Simulation summary

* InGa2Al3As3P3 [P1]: GFN1-xTB (tight binding) bulk modulus K 64 GPa
* tetragonal Ta2Nb3CN4 [I4/mmm, No. 139]: PET-OMat-S (machine-learned potential) bulk modulus K 292 GPa
* cubic K4BrCl3 [Im-3m, No. 229]: PBEsol bulk modulus K 21 GPa
* monoclinic Pt-Ni compound Pt3Ni4 [C2/m, No. 12]: PET-OMat-S (machine-learned potential) bulk modulus K 213 GPa
* tetragonal Pb2TeS [P4/mmm, No. 123]: PBEsol bulk modulus K 51 GPa
* rhombohedral indium gallium aluminum oxide In2GaAlO6 [R3, No. 146]: PBEsol bulk modulus K 179 GPa
* Na4H3F [Pm-3m]: PET-MAD-S 1.6 (machine-learned potential) bulk modulus K 27 GPa
* tetragonal aluminum indium nitride AlInN2 [P-4m2, No. 115]: PBEsol bulk modulus K 168 GPa
* cubic Mn-Co compound MnCo3 [Pm-3m, No. 221]: PBEsol bulk modulus K 188 GPa
* orthorhombic Co-Ni-Al compound CoNiAl2 [Cmcm, No. 63]: EAM (force field) bulk modulus K 162 GPa
* Cr3MnGaAl [P4mm]: PBEsol bulk modulus K 212 GPa
* Pd5PtGe3 [Amm2]: PET-OMAD-S (machine-learned potential) bulk modulus K 171 GPa
* orthorhombic Rb4PCl [Pmn2_1, No. 31]: PBEsol bulk modulus K 9 GPa
* monoclinic Sb4SeTe5 [C2/m, No. 12]: PET-MAD-S 1.6 (machine-learned potential) bulk modulus K 23 GPa
* monoclinic tantalum niobium nitride TaNbN [Cm, No. 8]: PET-OMAD-S (machine-learned potential) bulk modulus K 249 GPa
* rhombohedral Mg6SbAs3 [R-3m, No. 166]: PET-OMat-S (machine-learned potential) bulk modulus K 45 GPa